CsMgBi in P4/nmm, element: Bi | r2SCAN, initial state alone | mean initial-state estimate of the Bi 4f7/2 binding energy 155.59 eV | range of the initial-state estimates of Bi 4f7/2 over the sites 0.00 eV